Computed values

When the etch step H(g) → H (on its neighbour Si), with the surface's Ge-Si parted (the first reaction of H• near the Ge-Si dimer bond of (*Si)2(*SiH)GeH) on Si0.5Ge0.5(100)-(2×1), with one H on each dimer atom (at a site where one Si atom starts bonded to H at 1.49, Ge at 2.38, Ge at 2.39, Ge at 2.44 Å, 1.22 nm² cell) is calculated with r²SCAN+rVV10 (remark: one random arrangement of the alloy), the d_Si-H (new bond, product) is 1.50 Å.
When NH2/β-Si3N4(0001) (clean surface) (molecular adsorbate, areal density 0.67 nm⁻²) is calculated with r²SCAN+rVV10 (remark: not checked against measurements; the surface is metastable, as it has a lower form), the adsorption energy E_ads (negative = exothermic) is -3.44 eV.
When non-polar orthorhombic (Pbcn) HfO2 with V on 3.12% of the cation sites and N on 1.56% of the anion sites (stress-free, one quasi-random Hf31VO63N cell) is calculated with r²SCAN+rVV10, the effective coordination of V atoms is 4.2, the average bond length of V is 1.839 Å, the effective coordination of Hf atoms is 5.8, the average bond length of Hf is 2.080 Å, the effective coordination of O atoms is 2.9 and the average bond length of O is 2.075 Å.
We ran CCSD(T)//ωB97X-D3(BJ) on the gas-phase dissociative ionization e⁻ + CH3C≡CH → CH3CC⁺ (rearranged) + H + 2 e⁻ (parent molecule: propyne) and found that its thermochemical threshold at 0 K is 14.34 eV.
When the reaction MoH((CH3)3CN)2Cl* → Mo((CH3)3CN)2Cl* + H* on Mo(110) is calculated with harmonic transition-state theory on optB88-vdW//rev-vdW-DF2 (remark: the same calculation in rev-vdW-DF2 missed its lab check on barriers; a ligand is bound by another atom than usual), the base-10 logarithm of the forward reaction rate constant in s⁻¹ at 200 °C is 7.7, the base-10 logarithm of the forward reaction rate constant in s⁻¹ at 300 °C is 8.7 and the base-10 logarithm of the forward reaction rate constant in s⁻¹ at 400 °C is 9.3.
When an O atom (bonded to 3 In and 1 Zn at 1.94 to 2.23 Å) in a-InGaZnO (In:Ga:Zn = 5:1:3) (sample 4, generated by quenching, no defect introduced) is calculated with LAK on r²SCAN geometries (remark: such values missed their lab check; a learned potential made the glass), the ¹⁷O quadrupole coupling C_Q (eQV_zz/h) is -1.99 MHz.
When a Cl atom (bonded to B) of intact adsorbed BCl3 on bare amorphous InGaZnO4 substrate (θ = 0.86 nm⁻²) is calculated with PBEsol ΔSCF on r²SCAN+rVV10 geometries (remark: not checked against measurements; one small patch, and a learned potential made the glass; partly dissociated, with a bond stretched by over 18%; at best metastable, as a reacted form is lower), the chemical shift ΔEb of the chlorine 2p3/2 binding energy relative to chlorine bonded to boron in BCl3 vapour is -1.69 eV.
We ran HSE06 on r²SCAN geometries on an O atom (bonded to 2 Ga and 1 Zn; 2.68 Å from the defect) at interstitial H (charge -1; as H on metal; nearest metals Zn at 1.6 Å, Zn at 1.7 Å, Zn at 2.4 Å, Zn at 2.8 Å and Ga at 3.5 Å) in gallium zinc oxide (amorphous, 2 Ga per 1 Zn) (remark: such values missed their lab check; a learned potential made the glass; usually not the lowest form at this charge; includes a lasting rearrangement of the glass) and found that its ¹⁷O quadrupole coupling C_Q (eQV_zz/h) is 4.29 MHz.
When the gas-phase dissociative ionization e⁻ + HfCp2 → HfCp⁺ + Cp + 2 e⁻ is calculated with PBE0-D3(BJ)//ωB97X-D3(BJ) (remark: not checked against measurements; a ground state's spin is unsure), the thermochemical threshold at 0 K is 10.55 eV.
When the initial uptake of hydridodimethylaluminium with no inhibitor on clean Cu(111) vs. SiOCH modelled as methylated a-SiO2 with 2.8 Si-CH3/nm² and 1.4 OH/nm² (10 Pa precursor partial pressure) is calculated with transition-state theory on r²SCAN+rVV10 (no better than guessing on published processes) (remark: this method missed its lab check on sticking probabilities; first steps on ideal surfaces, not a film's selectivity; one patch of a glass that a learned potential made; the slab may have a lower form; this approach missed its lab check on selectivity; uptake on Cu(111) may be too high), the orders of magnitude by which uptake on Cu(111) is faster than on SiOCH at 150 °C is 0.0, the orders of magnitude by which uptake on Cu(111) is faster than on SiOCH at 250 °C is 0.0 and the orders of magnitude by which uptake on Cu(111) is faster than on SiOCH at 350 °C is 0.0.
We ran ωB97M-V/SMD//B3LYP-D4 on the aqueous cleavage of the Si-Si bond of Si(OH)3-SiH3 (a cluster model of silicon) by water (2 further explicit waters, in pure water, associative path) (remark: this method missed its lab check; a structure keeps a stray imaginary mode) and found that its free energy of the third intermediate, with the bond cleaved and a new group attached to the centre, with respect to the isolated reactants at 25 °C is 86.8 kJ/mol.
When TiCl4 adsorbed on TiN(111), with a full layer of O in the places of the next N, and H on one O in three (coverage 1.08 per nm², intact) is calculated with rev-vdW-DF2 (remark: not checked against measurements; an idealized termination), the adsorption energy E_ads (negative = exothermic) is -0.73 eV.
When an F atom (in F5Mo; bonded to Mo, and to Ru of the surface; F-Mo 1.98 Å, F-surface Ru 2.17 Å; one of 2 alike) of the adsorbed product of the step MoF6 → MoF5* + F* on clean (0001) surface of ruthenium (θ = 0.99 nm⁻²) is calculated with RPBE ΔSCF on r²SCAN+rVV10 geometries (remark: not checked against measurements; the product may have lower forms), the F 1s core-level shift (CLS) from F bound to Mo in gas-phase MoF6 after conversion to the vacuum scale by adding the adsorbate-free surface's work function is -3.95 eV.
When a Si-for-In substitution neighboring a Si-for-In substitution in bixbyite In2O3 (charge +2, on the In site with 6 O at 2.13 to 2.23 Å, atom: Si with 4 O at 1.66 to 1.69 Å, part of the defect) is calculated with r²SCAN ΔSCF (remark: such values missed their lab check; the frozen core may make Si's shifts 10 to 20% too large), the ΔEB(Si 2p) relative to Si_In (q = +1) is -0.26 eV, the initial-state contribution to the Si 2p core-level shift relative to substitutional Si on the In site in charge state +1 is -0.58 eV and the final-state component of the Si 2p CLS (vs. Si_In with q = +1) is 0.32 eV.
We ran scalar-relativistic r²SCAN on the isolated neutral P–Rh diatomic system (projectile: P, target: Rh at rest, energy: lab frame, scattering: classical, potential: repulsive part, state: lowest found) (remark: not checked against measurements) and found that its nuclear stopping cross section at 130 eV is 166 eV Å², its nuclear stopping cross section at 390 eV is 317 eV Å², its nuclear stopping cross section at 1301 eV is 544 eV Å² and its nuclear stopping cross section at 3903 eV is 788 eV Å².
When an In atom (bonded to 5 O; 3.50 Å from the defect) at an O vacancy holding two H (charge +2; as one H on metal and a hydroxyl; the missing O was bonded to 2 In, 1 Ga and 1 Zn; nearest metals Zn at 1.9 Å, In at 2.2 Å, Ga at 2.4 Å, In at 2.6 Å and Zn at 3.2 Å) in a-InGaZnO (In:Ga:Zn = 2:1:2) is calculated with HSE06 on r²SCAN geometries (remark: such values missed their lab check, which had only other elements; a learned potential made the glass), the C_Q(¹¹⁵In) is 326 MHz.
We ran scalar-relativistic CCSD(T) on the isolated neutral Bi–Bi diatomic system (lowest electronic state found, relative to the separated-atom limit) (remark: not checked against measurements) and found that its interaction potential at an internuclear distance of 0.9 Å is 742.7 eV, its interaction potential at an internuclear distance of 1 Å is 470.8 eV and its interaction potential at an internuclear distance of 1.1 Å is 301.6 eV.
When an interstitial B atom in diamond cubic Si (Fd-3m) (total spin moment of 0 μB in the +1 charge state and 1 μB in the 0 charge state) is calculated with DD-r²SCAN (remark: one charge is never the lowest (negative U)), the donor level (+/0) above Ev is 0.89 eV and the donor level (+/0) below Ec is 0.25 eV. Experimentally, Si (Fd-3m) has a defect level below the conduction band of 0.13 eV (for B, interstitial, donor, (0/+), negative U) and a defect level below the conduction band of 0.15 eV (single crystal, for B, donor, interstitial, approximate, EPR thermal decay).
When the gas-phase reaction GaCl2(NMe2) → GaCl(NMe2) + Cl is calculated with a collision-limit estimate on ωB97M-V//PBE0-D3(BJ) (remark: not checked against measurements), the upper-bound log10 k(p→∞) at 200 °C, with k in s⁻¹ is -29.5, the upper-bound log10 k(p→∞) at 300 °C, with k in s⁻¹ is -21.4 and the upper-bound log10 k(p→∞) at 400 °C, with k in s⁻¹ is -15.6.
We ran LDA on r²SCAN+rVV10 geometries on the (21-30)-plane 180° domain wall of wz-Al0.250Ga0.750N (IDB* structure, kink-kink separation 2.5 cells, kink-mediated wall motion using the existing kinks, one random occupation of 216 sites) (remark: not checked against measurements) and found that its σDW is 370 mJ/m².
We ran rev-vdW-DF2 on the reaction 2 TiSi(s) + SiH2Cl2(g) → 3/2 TiSi2(s) + 1/2 TiCl4(g) + H2(g) (remark: this method missed its lab check, putting depositions too far uphill) and found that its electronic reaction energy ΔEr is -0.42 eV, its reaction free energy at 200 °C with each gas at 1 bar is -0.69 eV, its reaction free energy at 300 °C with each gas at 1 bar is -0.74 eV and its reaction free energy at 400 °C with each gas at 1 bar is -0.79 eV.
We ran rev-vdW-DF2 on r²SCAN+rVV10 geometries on the reaction Al-O + H2S → Al-SH + H-O of one molecule with one Al-O bond in amorphous phase of Al2O3 (scission of a representative 1.82 Å bond, with 5 O around the attacked aluminum and 3 Al around the leaving oxygen, whose other bonds lie 118° and 132° from it) (remark: not checked against measurements; a learned potential made the glass; other bonds change too; the search is unsure in glasses with a metal; includes a lasting rearrangement of the glass) and found that its E(pre-reaction complex) − E(empty glass) − E(free molecule) is 4.28 eV.
We ran GGA-PBEsol on TiSi2 (Fddd) (C54 cell with b < a < c, [001] tension with full relaxation of lateral and shear stresses) (remark: the same calculation in r2SCAN missed its lab check; in r2SCAN an instability sets in before the peak) and found that its ideal strength in tension (first peak of the true stress vs. strain curve) is 31.8 GPa.
When the splitting of the SiH-Si surface dimer at its Si-Si bond by OH⁻ dissolved in water, on a nine-atom Si(100) cage with added H termination that models silicon (1 M etchant, 3 more waters treated explicitly, associative channel) is calculated with r²SCAN-D4/SMD//B3LYP-D4 (remark: this method missed its lab check), the G(product complex) − G(separated reactants) at 25 °C is -62.3 kJ/mol.